Calculated properties

We ran DFT-r2SCAN on Na<sub>2</sub>PtH<sub>6</sub> in Fm-3m and found that its magnetization M is 0.00 μB per atom.

We ran DFT-r2SCAN on Ca<sub>2</sub>MnGe<sub>2</sub> in C2/m and found that its magnetization M is 0.00 μB per atom.

When tetragonal KBiTi<sub>2</sub>O<sub>6</sub> in P4mm is calculated with DFT-r2SCAN, the magnetization M is 0.00 μB per atom.

When KIrTlH<sub>7</sub> in Cm is calculated with DFT-r2SCAN, the magnetization M is 0.00 μB per atom.

We ran r²SCAN+rVV10 on CsAuCl<sub>3</sub> in C2/m and found that its magnetization M is 0.00 μB per atom.

We ran DFT-r2SCAN on Na<sub>3</sub>BiO<sub>4</sub> in Cmmm and found that its magnetization M is 0.00 μB per atom.

We ran r²SCAN+rVV10 on K2PbF6 in P21/c and found that its magnetization M is 0.00 μB per atom.

We ran DFT-r2SCAN on LuMn4Si2 in Cmmm and found that its magnetization M is 0.00 μB per atom.

When LiTlO in P4/nmm is calculated with rev-vdW-DF2, the magnetization M is 0.00 μB per atom.

We ran DFT-r2SCAN on Sr<sub>5</sub>P<sub>2</sub>Cl<sub>4</sub> in P2/m and found that its magnetization M is 0.00 μB per atom.

When Ca<sub>4</sub>Bi<sub>2</sub>O in I4/mmm is calculated with DFT-HSE06, the magnetization M is 0.00 μB per atom.

When Mn<sub>2</sub>WO<sub>6</sub> in P312 is calculated with r²SCAN+rVV10, the magnetization M is 0.22 μB per atom.

We ran DFT-r2SCAN on BaMnS<sub>2</sub> in Pnma and found that its magnetization M is 0.00 μB per atom.

We ran DFT-r2SCAN on Ca2MgH4Te in P4/mmm and found that its magnetization M is 0.00 μB per atom.

When Pd7Pt2Pb in Cmmm is calculated with DFT-PBE, the magnetization M is 0.00 μB per atom.

When Cr<sub>2</sub>IrPt<sub>5</sub> in Cmmm is calculated with DFT-PBE, the magnetization M is 0.61 μB per atom.

When Tl2SrTa2O7 in C2/m is calculated with r²SCAN+rVV10, the magnetization M is 0.00 μB per atom.

We ran r²SCAN+U on iron dititanate (FeTi<sub>2</sub>O<sub>5</sub>) in P1 and found that its magnetization M is 0.00 μB per atom.

When TlI-type silver chloride is calculated with DFT-PBE, the magnetization M is 0.00 μB per atom.

When LiRaSF in P4/nmm is calculated with DFT-r2SCAN, the magnetization M is 0.00 μB per atom.

We ran DFT-r2SCAN on YWB<sub>4</sub> in Pbam and found that its magnetization M is 0.00 μB per atom.

When CoMo(OH)<sub>6</sub> in P2<sub>1</sub> is calculated with r²SCAN+U+rVV10, the magnetization M is 0.00 μB per atom.

We ran r²SCANh on PbF2 in P-62m and found that its magnetization M is 0.00 μB per atom.

When Ru2SiSe4 in Fd-3m is calculated with DFT-r2SCAN, the magnetization M is 0.00 μB per atom.